{"formula": "interfacial Zr occupying the Pt site in the PtSi(110)/Si0.5Ge0.5(111) junction", "case": "areal density 1.25 × 10¹⁴ cm⁻²", "xc": "hybrid DFT (HSE06)", "remark": "another sort of site lies lower; an idealized interface; the same calculation in r2SCAN failed its lab check", "energy relative to the main interface site (in place of Si, in the third atomic layer of PtSi) [eV]": -0.79, "energy relative to the main interface site (in place of Pt, in the fourth atomic layer of PtSi) [eV]": 0.00, "energy relative to the main interface site (in place of Pt, in the interior of PtSi) [eV]": 0.76}
{"formula": "interfacial N_Ge or N_Si defect in the Si0.5Ge0.5/Si(110) heterostructure", "case": "areal density 1.19 × 10¹⁴ cm⁻²", "xc": "DFT (r2SCAN)", "remark": "another sort of site lies lower; the alloy is an ordered stand-in", "energy relative to the main interface site (in place of Si, in the first atomic layer of Si0.5Ge0.5) [eV]": 0.06, "energy relative to the main interface site (in place of Ge, in the interior of Si0.5Ge0.5) [eV]": 0.02, "energy relative to the main interface site (in place of Si, in the interior of Si0.5Ge0.5) [eV]": 0.08}
{"formula": "Sb substituting for Si at the Si(001)/SiO2 interface (rough model)", "case": "areal density 1.69 × 10¹⁴ cm⁻²", "xc": "DFT (r2SCAN)", "remark": "energies inside the oxide are probably several eV too high; an idealized interface; this method failed its lab check", "energy relative to the main interface site (in place of Si, in the interior of Si) [eV]": 0.08, "energy relative to the main interface site (in place of Si, in the sixth atomic layer of Si) [eV]": 0.10, "energy relative to the main interface site (in place of Si, in the third atomic layer of Si) [eV]": 0.00, "energy relative to the main interface site (in place of Si, in the first atomic layer of Si) [eV]": 1.12, "energy relative to the main interface site (in place of Si, in the second atomic layer of Si) [eV]": 0.11, "energy relative to the main interface site (in place of O, in the interface) [eV]": 0.02}
{"formula": "Pt dopant on the interfacial Ni site of the NiSi(001)/Si(001) contact", "case": "areal density 1.12 × 10¹⁴ cm⁻²", "xc": "DFT (r2SCAN)", "remark": "the contact is strongly strained; an idealized interface; this method failed its lab check", "energy relative to the main interface site (in place of Si, in the interior of Si) [eV]": 2.07, "energy relative to the main interface site (in place of Ni, in the first atomic layer of NiSi) [eV]": 0.03, "energy relative to the main interface site (in place of Si, in the first atomic layer of Si) [eV]": -0.06, "energy relative to the main interface site (in place of Ni, in the third atomic layer of NiSi) [eV]": 0.03, "energy relative to the main interface site (in place of Ni, in the fourth atomic layer of NiSi) [eV]": 0.00, "energy relative to the main interface site (in place of Ni, in the interior of NiSi) [eV]": 0.27}
{"formula": "Y_Ti substitutional defect at the interface between Ti5Si3(10-11) and Si(001)", "case": "areal density 1.69 × 10¹⁴ cm⁻²", "xc": "hybrid DFT (HSE06)", "remark": "the contact is strongly strained; an idealized interface; the same calculation in r2SCAN failed its lab check", "energy relative to the main interface site (in place of Ti, in the first atomic layer of Ti5Si3) [eV]": 0.00, "energy relative to the main interface site (in place of Ti, in the interior of Ti5Si3) [eV]": 1.40}
{"formula": "O as an interstitial at the interface of NiSi0.5Ge0.5(10-1) on Si0.5Ge0.5(111)", "case": "1.88×10¹⁴ per cm²", "xc": "DFT (r2SCAN)", "remark": "another sort of site lies lower; an idealized interface; this method failed its lab check", "energy relative to the main interface site (as an interstitial, in the interior of Si0.5Ge0.5) [eV]": 0.58, "energy relative to the main interface site (as an interstitial, in the interface) [eV]": 0.00, "energy relative to the main interface site (as an interstitial, in the interior of NiSi0.5Ge0.5) [eV]": 3.32, "energy relative to the main interface site (in place of Ni, in the interior of NiSi0.5Ge0.5) [eV]": 2.21}
{"formula": "Co dopant on the interfacial Ni site of the NiSi(001)/Si(001) contact", "case": "areal density 1.12 × 10¹⁴ cm⁻²", "xc": "DFT (r2SCAN)", "remark": "the contact is strongly strained; an idealized interface; this method failed its lab check", "energy relative to the main interface site (as an interstitial, in the interior of Si) [eV]": 2.29, "energy relative to the main interface site (in place of Ni, in the third atomic layer of NiSi) [eV]": 0.04, "energy relative to the main interface site (in place of Ni, in the fourth atomic layer of NiSi) [eV]": 0.00, "energy relative to the main interface site (in place of Ni, in the interior of NiSi) [eV]": -0.06}
{"formula": "Pt in place of Ti at the interface of Ti5Si3(10-11) on Si(001)", "case": "1.69×10¹⁴ per cm²", "xc": "hybrid DFT (HSE06)", "remark": "another sort of site lies lower; a nearly equal site gives another shift; the contact is strongly strained; an idealized interface; the same calculation in r2SCAN failed its lab check", "energy relative to the main interface site (in place of Si, in the first atomic layer of Si) [eV]": -0.56, "energy relative to the main interface site (in place of Ti, in the first atomic layer of Ti5Si3) [eV]": 0.00, "energy relative to the main interface site (in place of Ti, in the interior of Ti5Si3) [eV]": 0.19}
{"formula": "Sn_Si at the TiSi(111)/Si(001) interface", "case": "areal density 1.12 × 10¹⁴ cm⁻²", "xc": "hybrid DFT (HSE06)", "remark": "an idealized interface; the same calculation in r2SCAN failed its lab check", "energy relative to the main interface site (in place of Si, in the interior of Si) [eV]": 0.54, "energy relative to the main interface site (in place of Si, in the third atomic layer of Si) [eV]": 0.28, "energy relative to the main interface site (in place of Si, in the second atomic layer of Si) [eV]": 0.04, "energy relative to the main interface site (in place of Si, in the first atomic layer of Si) [eV]": 0.00, "energy relative to the main interface site (in place of Si, in the interior of TiSi) [eV]": 1.84}
{"formula": "Al_Si at the Er3Si5(11-21)/Si(001) interface", "case": "areal density 1.69 × 10¹⁴ cm⁻²", "xc": "DFT (r2SCAN)", "remark": "another sort of site lies lower; an idealized interface; this method failed its lab check", "energy relative to the main interface site (as an interstitial, in the interface) [eV]": -0.24, "energy relative to the main interface site (in place of Si, in the interior of Er3Si5) [eV]": -0.13}
{"formula": "Zn_Si at the GaP/Si(001) heterointerface", "case": "areal density 1.69 × 10¹⁴ cm⁻²", "xc": "hybrid DFT (HSE06)", "energy relative to the main interface site (in place of Si, in the interior of Si) [eV]": 0.94, "energy relative to the main interface site (in place of Si, in the first atomic layer of Si) [eV]": 0.00}
{"formula": "interfacial Cl interstitial, NiSi0.5Ge0.5(010) on Si0.5Ge0.5(001)", "case": "areal density 1.62 × 10¹⁴ cm⁻²", "xc": "hybrid DFT (HSE06)", "remark": "a lone dopant may differ; an idealized interface; the same calculation in r2SCAN failed its lab check", "energy relative to the main interface site (as an interstitial, in the interior of Si0.5Ge0.5) [eV]": 1.50, "energy relative to the main interface site (as an interstitial, in the interface) [eV]": -0.03, "energy relative to the main interface site (as an interstitial, in the interior of NiSi0.5Ge0.5) [eV]": 2.71}
{"formula": "interfacial As_Ge or As_Si defect in the Si0.5Ge0.5/Si(111) heterostructure", "case": "areal density 1.95 × 10¹⁴ cm⁻²", "xc": "DFT (r2SCAN)", "remark": "the alloy is an ordered stand-in", "energy relative to the main interface site (in place of Ge, in the interior of Si0.5Ge0.5) [eV]": 0.09}
{"formula": "interstitial Cl at the C54-TiSi2(311)/Si(111) interface", "case": "areal density 1.3 × 10¹⁴ cm⁻²", "xc": "hybrid DFT (HSE06)", "remark": "another sort of site lies lower; the contact is strongly strained; an idealized interface; the same calculation in r2SCAN failed its lab check", "energy relative to the main interface site (as an interstitial, in the interior of Si) [eV]": 1.82, "energy relative to the main interface site (in place of Si, in the second atomic layer of Si) [eV]": -1.02, "energy relative to the main interface site (as an interstitial, in the interface) [eV]": 0.00, "energy relative to the main interface site (as an interstitial, in the interior of C54-TiSi2) [eV]": 3.55}
{"formula": "Ga_Si at the TiSi(010)/Si(110) interface", "case": "areal density 1.59 × 10¹⁴ cm⁻²", "xc": "hybrid DFT (HSE06)", "remark": "the contact is strongly strained; an idealized interface; the same calculation in r2SCAN failed its lab check", "energy relative to the main interface site (in place of Si, in the interior of Si) [eV]": 1.46, "energy relative to the main interface site (in place of Si, in the third atomic layer of Si) [eV]": 0.99, "energy relative to the main interface site (in place of Si, in the first atomic layer of Si) [eV]": 0.00, "energy relative to the main interface site (in place of Si, in the interior of TiSi) [eV]": 1.19}
{"formula": "C49-TiSi2(131)/Si(111):C_Si, interface site", "case": "areal density 1.3 × 10¹⁴ cm⁻²", "xc": "DFT (r2SCAN)", "remark": "another sort of site lies lower; an idealized interface; this method failed its lab check", "energy relative to the main interface site (in place of Si, in the interior of C49-TiSi2) [eV]": 1.01, "energy relative to the main interface site (as an interstitial, in the interior of C49-TiSi2) [eV]": 1.13}